Calculated properties

Calculations on clausthalite (PbSe) with r2SCAN + spin-orbit coupling yield a r2SCAN-calculated gap including spin-orbit effects of 0.05 eV. Measurements on it find a band gap of 0.28 eV (cubic).